DFT results

When Ho1 Sn4 Ti6 (space group #166) is calculated with r2SCAN+rVV10, the shear elastic modulus is 56 GPa and the Young's modulus E is 142 GPa.
We ran DFT (r2SCAN) on Li1 S3 Th2 (space group #164) and found that its shear elastic modulus is 28 GPa and its Young's modulus E is 73 GPa.
When MnCo2Al4 (space group R-3m) is calculated with DFT (r2SCAN), the shear elastic modulus is 91 GPa and the Young's modulus E is 226 GPa.
When Be2 Co1 (space group #63) is calculated with DFT (r2SCAN), the shear elastic modulus is 128 GPa and the Young's modulus E is 313 GPa.
We ran DFT (r2SCAN) on O4 Sc1 V1 (space group #63) and found that its shear elastic modulus is 50 GPa and its Young's modulus E is 128 GPa.
When Cu3 Mg2 Zn1 (space group #166) is calculated with DFT (r2SCAN), the shear elastic modulus is 44 GPa and the Young's modulus E is 116 GPa.
We ran r2SCAN+rVV10 on Sr4Nb3O10 (space group I4/mmm) and found that its shear elastic modulus is 79 GPa and its Young's modulus E is 206 GPa.
We ran DFT (r2SCAN) on Ag3 Au2 Ba3 (space group #189) and found that its shear elastic modulus is 15 GPa and its Young's modulus E is 39 GPa.
We ran r2SCAN+rVV10 on La2 Ni2 Zn1 (space group #71) and found that its shear elastic modulus is 21 GPa and its Young's modulus E is 58 GPa.
We ran DFT (r2SCAN) on diamond cubic Si (space group Fd-3m) and found that its shear elastic modulus is 69 GPa and its Young's modulus E is 166 GPa. As measured, it has a shear modulus of 64.1 GPa and a Young's modulus of 162 GPa.
When Ni1 O5 Ra1 Y2 (space group #71) is calculated with DFT (r2SCAN), the shear elastic modulus is 76 GPa and the Young's modulus E is 193 GPa.
We ran DFT (r2SCAN) on Au3 Rb2 Sb4 (space group #69) and found that its shear elastic modulus is 5 GPa and its Young's modulus E is 13 GPa.
When cubic perovskite SrCrO₃ (space group #221) is calculated with DFT (r2SCAN), the shear elastic modulus is 114 GPa and the Young's modulus E is 285 GPa.
We ran DFT (r2SCAN) on Li1 N2 Ti3 (space group #194) and found that its shear elastic modulus is 36 GPa and its Young's modulus E is 96 GPa.
When S4 Sc5 Se1 (space group #166) is calculated with DFT (r2SCAN), the shear elastic modulus is 56 GPa and the Young's modulus E is 142 GPa.
When C3 Ho2 Re2 (space group #12) is calculated with DFT-PBEsol, the shear elastic modulus is 108 GPa and the Young's modulus E is 272 GPa.
We ran DFT (r2SCAN) on Al1 C4 V8 (space group #12) and found that its shear elastic modulus is 92 GPa and its Young's modulus E is 243 GPa.
We ran r2SCAN+rVV10 on Y3InO6 (space group Ia-3) and found that its shear elastic modulus is 60 GPa and its Young's modulus E is 159 GPa.
When Al3 N1 Zr5 (space group #193) is calculated with DFT (r2SCAN), the shear elastic modulus is 77 GPa and the Young's modulus E is 190 GPa.
When V2AlC MAX phase (space group P63/mmc) is calculated with DFT (r2SCAN), the shear elastic modulus is 139 GPa and the Young's modulus E is 333 GPa. When it is measured, the shear modulus is 116 GPa and the Young's modulus is 283 GPa (211 MAX phase).
We ran DFT-PBEsol on Ge2 Pt1 (space group #58) and found that its shear elastic modulus is 58 GPa and its Young's modulus E is 151 GPa.
We ran r2SCAN+U+rVV10 on orthorhombic CuGeO₃ (space group #51) and found that its shear elastic modulus is 35 GPa and its Young's modulus E is 89 GPa.
When Hf5ZnSb3 (space group P63/mcm) is calculated with DFT (r2SCAN), the shear elastic modulus is 74 GPa and the Young's modulus E is 187 GPa.
We ran DFT (r2SCAN) on AlGeSe (space group R-3m) and found that its shear elastic modulus is 18 GPa and its Young's modulus E is 44 GPa.
We ran DFT (r2SCAN) on Mg1 Na2 Tl1 (space group #194) and found that its shear elastic modulus is 10 GPa and its Young's modulus E is 25 GPa.
When Ba2PdSi3 (space group Fmmm) is calculated with DFT (r2SCAN), the shear elastic modulus is 35 GPa and the Young's modulus E is 88 GPa.
We ran r2SCAN+rVV10 on F6 Pd1 Y1 (space group #2) and found that its shear elastic modulus is 16 GPa and its Young's modulus E is 41 GPa.
When Co2 Zn1 Zr2 (space group #127) is calculated with r2SCAN+rVV10, the shear elastic modulus is 56 GPa and the Young's modulus E is 146 GPa.
We ran r2SCAN+U on Li5Ni2(PO4)3 (space group P-1) and found that its shear elastic modulus is 49 GPa and its Young's modulus E is 125 GPa.
We ran DFT (r2SCAN) on B2 Hf1 O6 Sr1 (space group #148) and found that its shear elastic modulus is 51 GPa and its Young's modulus E is 132 GPa.
We ran DFT (r2SCAN) on Bi2 Cd1 Sr1 (space group #139) and found that its shear elastic modulus is 22 GPa and its Young's modulus E is 54 GPa.
When O24 P6 Ra10 S1 (space group #147) is calculated with DFT (r2SCAN), the shear elastic modulus is 26 GPa and the Young's modulus E is 68 GPa.